Simulation summary

At the r2SCAN level, Li on Si's site in Ti3SiC2 (P63/mmc) shows a local magnetic moment on Li of 0 μ_B, a trace of the relaxation volume tensor of 4.4 Å^3, a closest Li-Ti contact of 2.76 angstrom and a closest Li-Si contact of 2.87 angstrom.
According to r2SCAN, Li at an interstitial site in hexagonal zirconium (P63/mmc, No. 194) has a local magnetic moment on Li of 0 μ_B, a trace of the relaxation volume tensor of 13.3 Å^3 and a closest Li-Zr contact of 2.33 angstrom.